DFT results

GaInN2 (Pmn21), Pm order with 50% unlike pairs; revPBE (remark: doubtful: it includes the strain energy of another functional's geometry); energy relative to the P3m1 ordering -18.16 meV per atom
Hf5S2Se8 (P-3m1), P-3m1 order with 20% unlike pairs; WC (remark: doubtful: it includes the strain energy of another functional's geometry); energy relative to the P3m1 ordering 0.062 meV per atom
trigonal ordered WS1.5Se0.5 (P-3m1), P-3m1 order with 5% unlike pairs; r²SCAN0 (remark: doubtful: it includes the strain energy of another functional's geometry); energy relative to the P3m1 ordering 0.607 meV per atom
trigonal HfVTiN3 (P-3m1), P-3m1 order with 33% unlike pairs; r²SCAN (remark: doubtful: it includes the strain energy of another functional's geometry); energy relative to the P3m1 ordering 0.432 meV per atom